Simulation summary

crystal, space group, method, heat of formation [eV atom⁻¹]
MnVO3, Cmcm, PBE+U, -2.38